DFT results

* wurtzite GaN co-doped with Zn (8.33% of cation sites) and Hf (8.33% of cation sites), (0001) film at -2% biaxial strain, one quasi-random Ga40Zn4Hf4N48 cell: PBEsol (remark: not checked against measurements) electromechanical coupling kt² 1.4 %
* hexagonal La2O3 [No. 164]: r²SCAN top of the phonon bands (120-site supercell, without LO-TO splitting) 552 cm-1
* zinc blende AlN with Hf on 18.8% of the cation sites and compensating vacancies on 6.25% of the cation sites, stress-free, one quasi-random Al36Hf9N48 cell: r2SCAN+rVV10 (remark: not checked against measurements) lattice constant a 4.456 Å
* unsupported 6-cation-layer Hf0.5Zr0.5O2 (001) slab cleaved from the tetragonal P42/nmc phase, indexed on a 3.6 × 3.6 × 5.2 Å cell, Hf and Zr in alternate planes, with 2 × (O replaced by 2 F) on each face per 26 Å² cell: HSE06 on r2SCAN+rVV10 geometries (remark: not checked against measurements; the film left that phase as it relaxed, and what it became depends on the search; the k-mesh can miss a band edge) ionisation energy (mean of both faces) 9.43 eV, electron affinity (mean of both faces) 3.51 eV, calculated band gap (counting any surface states) 5.92 eV
* Ta(110) (clean surface), ordered monolayer of the carboxylic acid C9H18O2 (R-COOH → RCOO* + ½ H2, R = octyl), 3.72 molecules per nm², 2 per cell: rev-vdW-DF2 (remark: this kind of calculation missed its lab check; such changes were mostly too negative; a carboxylate has bent over, and binds through its carbon too) change in work function on coating -1.34 eV
* dissociation of adsorbed N(CH3)2 into adsorbed CH3NCH2 and H on Ru(0001): rev-vdW-DF2 (remark: not checked against measurements) reaction energy (each species adsorbed separately) -0.37 eV
* GaAs, substitutional P on the Ga site (P_Ga), charge 0, atom: As with 3 Ga at 2.42 Å, 2.2 Å from the defect: r2SCAN ΔSCF (remark: such values missed their lab check; metastable, as the same atoms form a lower defect; one k-point can split like atoms by about 0.3 eV) core-level As 3d binding-energy shift (relative to the perfect crystal) -0.71 eV, initial-state part of the As 3d shift (relative to the perfect crystal) -0.72 eV, final-state (screening) part of the As 3d shift (relative to the perfect crystal) 0.01 eV
* low-density a-InGaZnO4 model with ρ = 4.75 g·cm⁻³, O atom (bonded to 1 In and 2 Ga; 3.17 Å from the defect) at interstitial H (charge +1; as a hydroxyl; nearest metals Ga at 2.5 Å, Ga at 2.7 Å, In at 2.8 Å, Ga at 3.3 Å and Ga at 3.9 Å): r²SCAN (remark: not checked against measurements; a learned potential made the glass; includes a lasting rearrangement of the glass; without the cell's charged background, about 0.2 eV higher per unit of positive charge; with the core hole its sign may differ) initial-state O 1s binding-energy shift (relative to its element's mean in the defect-free film) 1.02 eV, initial-state O 1s binding-energy shift (relative to the same atom without the defect) 0.53 eV
* bare (111) face of platinum, reaction Hf(NMe2)4 → Hf(NMe2)3* + NMe2* (Hf(NMe2)4 = tetrakis(dimethylamido)hafnium) at a full inhibitor layer of 3-hexyne (bound by hexyne → C6H9* + ½ H2; 3.0 per nm²), less one molecule per cell,, 1.67 nm² cell, gas at 10 Pa: transition-state theory on r2SCAN+rVV10 (remark: not checked against measurements; an unconfirmed saddle; the product can fall back, so it assumes a further step that takes 1 s; with estimated vibrations) log10 of the net rate per site in s⁻¹, ignoring competing reactions (150 °C) -22.8, log10 of the net rate per site in s⁻¹, ignoring competing reactions (250 °C) -22.0, log10 of the net rate per site in s⁻¹, ignoring competing reactions (350 °C) -21.4
* reaction Rh(CH2CHCHCH2)Cp(g) + 47/4 O2(g) → Rh(s) + 9 CO2(g) + 11/2 H2O(g): r2SCAN+rVV10//rev-vdW-DF2 (remark: this method missed its lab check, putting depositions too far uphill) electronic reaction energy -49.57 eV, reaction free energy with each gas at 1 bar (200 °C) -50.13 eV, reaction free energy with each gas at 1 bar (300 °C) -50.32 eV, reaction free energy with each gas at 1 bar (400 °C) -50.52 eV
* H/Si(001)-(2×1), H-covered everywhere but the reaction site, reaction Cl* + H* → HCl(g) (recombinative desorption; both atoms leave one Ge atom) with both atoms from the first of two neighbouring top atoms that aren't dimerised (GeH-Cl and GeH-H), 2.36 nm² cell: transition-state theory on rev-vdW-DF2//r2SCAN+rVV10 (remark: r2SCAN+rVV10 missed its lab check on barriers) log10 of the rate constant of crossing the barrier in s⁻¹ (400 °C) 1.8, log10 of the rate constant of crossing the barrier in s⁻¹ (600 °C) 4.6, log10 of the rate constant of crossing the barrier in s⁻¹ (800 °C) 6.3, log10 of the rate constant of crossing the barrier in s⁻¹ (1000 °C) 7.5
* an adlayer of N(CH3)2 on Mo/Si-terminated tetragonal MoSi2(110), 1.25 nm² cell: r2SCAN+rVV10//rev-vdW-DF2 (remark: not checked against measurements) mean formation energy per adsorbate (0.8 per nm², against CH4(g), NH3(g) and H2(g)) 1.37 eV, mean formation energy per adsorbate (1.6 per nm², against CH4(g), NH3(g) and H2(g)) 1.43 eV, mean formation energy per adsorbate (2.4 per nm², against CH4(g), NH3(g) and H2(g)) 1.41 eV, mean formation energy per adsorbate (3.2 per nm², against CH4(g), NH3(g) and H2(g)) 1.44 eV, mean formation energy per adsorbate (4.0 per nm², against CH4(g), NH3(g) and H2(g)) 1.52 eV, mean formation energy per adsorbate (4.8 per nm², against CH4(g), NH3(g) and H2(g)) 1.65 eV
* amorphous In-Ga-Zn-O (In:Ga:Zn = 2:1:2), Zn atom (bonded to 4 O; 3.71 Å from the defect) at interstitial H (charge -1; as a hydroxyl; nearest metals Zn at 2.3 Å, Ga at 2.5 Å, Ga at 2.5 Å, Zn at 2.6 Å and Zn at 2.8 Å): r²SCAN (remark: such values missed their lab check; a learned potential made the glass; metals trap two of the electrons, and in HSE06 such forms are almost never as stable as charge +1) quadrupole coupling C_Q of ⁶⁷Zn 11.2 MHz, field-gradient asymmetry η 0.83
* decomposition of surface-bound SiH4 to surface-bound SiH3 and H on Mo(110) with 7.1 coadsorbed F atoms per nm², 1.12 nm² cell: r2SCAN+rVV10//rev-vdW-DF2 (remark: the same calculation in rev-vdW-DF2 missed its lab check on clean surfaces' barriers; the layer rearranges into a higher form than its reference, and a lower one may exist; an adsorbed state may be short-lived) reverse activation barrier from the separately adsorbed products 0.20 eV
* isolated neutral Si–I atom pair, lowest electronic state found, classical scattering by the repulsive part of the potential, by centre-of-mass energy: scalar-relativistic MP2 (remark: not checked against measurements) momentum-transfer cross section (at 100 eV) 4.39 Å², momentum-transfer cross section (at 300 eV) 2.53 Å², momentum-transfer cross section (at 1000 eV) 1.28 Å²
* amorphous In-Ga-Zn-O (In:Ga:Zn = 1:3:2), In atom (bonded to 6 O; 3.25 Å from the defect) at interstitial H (charge -1; as a hydroxyl; nearest metals Ga at 2.4 Å, Ga at 2.5 Å, Ga at 2.5 Å, Ga at 2.7 Å and In at 3.3 Å): HSE06 on r2SCAN geometries (remark: such values missed their lab check, which had only other elements; a learned potential made the glass; it may ionize in a larger cell; metals trap two of the electrons, and in HSE06 such forms are almost never as stable as charge +1) quadrupole coupling C_Q of ¹¹⁵In -282 MHz